| Formula | Symmetry | System | Functional | Result |
|---|---|---|---|---|
| Ni6CuW | P4/mmm | - | r2SCAN-L | electronic DOS in a window of about ±0.2 eV centered on the Fermi energy 0.767 states/eV per atom |
| Al2Au5Ca2 | P4/mmm | (100) in-plane biaxial strain of -0.5% | BLYP | average volume per atom 22.4 Å3/atom |